When V₃ZrBa₄O₁₂ (C2) is calculated with r²SCAN+U, the electron density of states mass is 3.4 m_e, the effective density of conduction states at 300 K is 1.6e+20 per cm³, the distance to the next conduction band of its spin is 0.07 eV, the hole mass is 12 m_e, the hole density of states mass is 10 m_e and the effective density of valence states at 300 K is 8.4e+20 per cm³.